First-principles data

When monoclinic MgHfSi2O7 in #5 (+2.4% biaxial strain parallel to (010)) is calculated with r2SCAN+D3(BJ)-ATM, the average volume per atom is 11.7 Å³/atom.